Calculated properties

| formula | space group | system | method | formation energy with Fermi level in mid gap [eV] |
|---|---|---|---|---|
| TiS3 | P21/m | N on S's site, site 2e at 0.62 0.25 0.83, in the growth that favours it most | r2SCAN+rVV10 with HSE06 band edges | 2.52 |